When the reaction Al(Me-amd)* → Al* + Me-amd* on Ru(10-11) (Me-amd: N,N'-dimethylacetamidinate) is calculated with optB88-vdW//rev-vdW-DF2 (remark: the same calculation in rev-vdW-DF2 missed its lab check), the activation barrier from the adsorbed reactant is 0.74 eV.
We ran optB88-vdW//rev-vdW-DF2 on CHCO* → CHC* + O* on Mo(111) (remark: the same calculation in rev-vdW-DF2 missed its lab check) and found that its activation barrier from the adsorbed reactant is 0.74 eV.
When the reaction Rh(acac)3* → Rh(CH3C(O)CHC(CH2)O)(acac)2* + H* on Rh(111) precovered with 15.9 Si per nm² (1.57 nm² cell, acac: acetylacetonate) is calculated with rev-vdW-DF2 (remark: this method missed its lab check on clean surfaces' barriers), the activation barrier from the adsorbed reactant is 1.63 eV, the reverse activation barrier from the separately adsorbed products is 3.12 eV and the energy of the transition state relative to the gas-phase reactant is 0.97 eV.
When CH3C(CH2)(CH3)NH2* → CH3C(CH)(CH3)NH2* + H* on Ir(111) is calculated with r2SCAN+rVV10//rev-vdW-DF2 (remark: the same calculation in rev-vdW-DF2 missed its lab check), the activation barrier from the adsorbed reactant is 0.31 eV.